crystal  system  theory  remark  ⁷¹Ga quadrupole coupling C_Q (eQV_zz/h) [MHz]
low-density a-InGaZnO₄ (ρ = 5.24 g/cm³)  Ga atom (bonded to 4 O; 2.76 Å from the defect) at an O vacancy (charge +2; the missing O was bonded to 2 Ga and 1 Zn; nearest metals Zn at 1.7 Å, Ga at 2.6 Å, Ga at 2.8 Å, Ga at 3.6 Å and Ga at 3.7 Å)  HSE06 on r²SCAN geometries  such values missed their lab check; a learned potential made the glass; includes a lasting rearrangement of the glass  16.9